First-principles data

C14 zirconium dialuminide, cadmium substitutional on aluminum (CdAl) (site 1 of 2), on 1 of 24 sublattice sites | MACE-MPA-0 (machine-learned potential) | substitutional energy 0.93 eV
ordered Sc0.75In0.25N (Pm-3m, cubic), neutral missing indium atom (VIn), 32-atom host supercell, chemical potentials taken from the elemental phases | AM05 (remark: doubtful: it includes the strain energy of another functional's geometry) | formation energy E_f 4.16 eV
RuNiCu (I4mm) | MACE-MPA-0 (machine-learned potential) (remark: without LO-TO splitting) | highest Γ-point phonon frequency 216 1/cm
Ta2Nb3CN4 (I4/mmm) | DFT-PBEsol (remark: without LO-TO splitting) | highest Γ-point phonon frequency 705 1/cm
lead(II) selenide, (110) surface slab, approx. thickness 15 Å, Sn instead of the outermost Pb | LAK | electron affinity (EA) 4.35 eV
CrPS4, sheet | LAK | electron affinity (EA) 4.62 eV
TaW, (100) surface slab, approx. thickness 11 Å, Ti instead of the outermost Ta | DFT-PBE | average DOS within approximately ±0.2 eV of the Fermi level 1.073 states/eV per atom
indium monotelluride (P63/mmc, hexagonal), phosphorus substitutional on tellurium (PTe), on 1 of 16 sublattice sites | PBE+D3(BJ) (remark: doubtful: the moment doesn't fit the electron count, so bands are partly filled on this k-mesh) | cell spin magnetic moment 0.545 μ_B | maximum site-projected spin moment 0.045 μ_B
dicopper antimonide (P4/nmm, tetragonal), nickel substitutional on copper (NiCu) (12-fold site), doped at 1 in 16, biaxially strained by -1.5% in the (001) plane | DFT-PBE | average DOS within approximately ±0.4 eV of the Fermi level 0.326 states/eV per atom
MnNiO4Ti (Imma, orthorhombic) | DFT-PBEsol (remark: not the ground state) | ΔHf -1.91 eV/atom
Pd5InP (P4/mmm) | DFT (LDA) | average DOS within approximately ±0.4 eV of the Fermi level 0.210 states/eV per atom
ordered Mo0.25W0.75S2 (R3m, rhombohedral) | r2SCAN+D3(BJ) | effective mass of electrons 0.64 m₀